First-principles data

Ti2VSSe5 (P3m1) was studied in r2SCAN+D3(BJ), where its theoretical band gap Eg equals 0.00 eV.